Calculated properties

At the r2SCAN+SOC level, Rh2YB2C [#139] shows a density of states within about 0.2 eV of the Fermi level of 0.319 states/eV per atom.
At the r2SCAN level, the (10-10) surface plane of Zn2AgAu2Sr [#164] (11.6 Å film) (remark: doubtful) shows a density of states within about 0.2 eV of the Fermi level of 0.373 states/eV per atom.
According to WC, the (110) surface plane of MoTi2Mg [#123] (4.5 Å film) has a density of states within about 0.2 eV of the Fermi level of 1.129 states/eV per atom.
According to r2SCAN, the (11-20) surface plane of Ga4CoRu2Sc [#166] (10.6 Å film) has a density of states within about 0.2 eV of the Fermi level of 0.541 states/eV per atom.
According to HSE06, the (100) surface plane of Zn6Ag3Au2 [#12] (6.2 Å film) (remark: doubtful) has a density of states within about 0.2 eV of the Fermi level of 0.298 states/eV per atom.
At the HISS+SOC level, the (001) surface plane of Ga2PtHf2 [#12] (8.6 Å film) shows a density of states within about 0.2 eV of the Fermi level of 0.355 states/eV per atom.
According to HSE06, the (001) surface plane of Co3TaTi2 [#74] (5.9 Å film) has a density of states within about 0.2 eV of the Fermi level of 0.580 states/eV per atom.
According to PBEsol, the (111) surface of YbPb3 [Pm-3m] (5.6 Å film) (remark: doubtful) has a density of states within about 0.2 eV of the Fermi level of 1.175 states/eV per atom.
At the HSE06 level, a (010)-oriented slab of Sn6Mg5Ca (about 14 Å thick ({110} on the underlying tetragonal axes), with Zn for the outermost Mg) (remark: doubtful) shows a density of states within about 0.2 eV of the Fermi level of 0.326 states/eV per atom.
At the r2SCAN level, the (100) surface of Pt7SnSb2 [I4/mmm] (5.9 Å film) shows a density of states within about 0.2 eV of the Fermi level of 0.690 states/eV per atom.
According to PBEsol, the (010) surface plane of NiPdPt2Fe2 [#8] (7.6 Å film) has a density of states within about 0.2 eV of the Fermi level of 1.043 states/eV per atom, a spin polarisation near the Fermi level of -54.62 % and a largest spin moment on one atom of 3.218 μB.
At the r2SCAN level, the (101) surface plane of CuNb5 [#123] (12.4 Å film) shows a density of states within about 0.2 eV of the Fermi level of 0.953 states/eV per atom.